Simulation summary

Compound; Symmetry; Case; Method; Remark; Result
CsCuF₃; I4/mcm, No. 140; neutral Cu vacancy, 30 atoms per supercell; DFT-LDA; -; electronic density of states near the Fermi level (within about 0.4 eV) 0.285 states/eV per atom
Zr₆C₃N; C2, No. 5; -; PET-OMat-S (machine-learned potential); -; compression modulus 157 GPa
V₆IrNi; Pm3̄, No. 200; Ir-site Mn, on 1 of 4 sublattice sites; r2SCAN+rVV10; -; energy of substitution 1.67 eV
In3AlAs4; P3m1; (11-20) surface, 10.5 Å film; r2SCAN+rVV10; -; electron affinity (EA) 3.96 eV
ordered CaCuAs₀.₅Sb₀.₅ (112̄0); P6̄m2, No. 187; 4.3 Å thick layer; r2SCAN+rVV10; -; ionization potential (IP) 4.09 eV
Ge3Te4; R-3m; sheet, 1 layer; r2SCAN+rVV10; doubtful; energy of cleavage 0.41 J m-2
ordered Mg₀.₄Zn₀.₆S₀.₄Te₀.₆; Cm, No. 8; -; DFT-LDA; -; "calculated maximum bandgap in the neighbourhood of the Fermi energy 0.681 eV; calculated energy separation between the highest filled and lowest empty states 0.681 eV"
CaBiS2Br; C2/m; (010) surface, 4.0 Å film; r2SCAN meta-GGA; -; specific surface energy 0.33 J m-2
Ta₄NbMo₂; Cmmm, No. 65; -; r2SCAN+SOC; -; "electronic density of states near the Fermi level (within about 0.4 eV) 0.852 states/eV per atom; mixing enthalpy with respect to P6/mmm Ta₄Nb₃ and P6/mmm Ta₄Mo₃ -5.619 meV/atom"
Mg₃ScNi₄; P4/mmm, No. 123; neutral Sc vacancy, 32 atoms per supercell; r2SCAN meta-GGA; doubtful: the average over energy may be far from the value at the Fermi level itself, and can even change the other way; electronic density of states near the Fermi level (within about 0.4 eV) 0.509 states/eV per atom
W₂MoN₃; P6̄m2, No. 187; N-site C (next to 6 W), on 1 of 12 sublattice sites; rVV10; doubtful: it includes the strain energy of another functional's geometry; energy of substitution -0.44 eV
FePt₃ (101̄0); P6₃/mmc, No. 194; 9.5 Å thick layer; r2SCAN meta-GGA; -; "mean nearest-neighbor separation 2.658 Å; vertical distance between the film's topmost and bottommost nuclei 7.616 Å; minimum interatomic distance 2.610 Å"